First-principles data

r²SCAN run on strontium zinc oxide (SrZnO2) (#62) finished: highest polar longitudinal frequency = 654 cm-1